{"compound": "rhombohedral Cd2Mg2S3Se", "space_group": "R3m, No. 160", "method": "PET-OMat-S (machine-learned potential)", "lowest optical phonon at the zone centre (negative if imaginary) [cm⁻¹]": 32.00}
{"compound": "trigonal PbHf2Ca3O9", "space_group": "P-3m1, No. 164", "method": "r2SCAN+rVV10", "mean electron effective mass [m_e]": 0.47}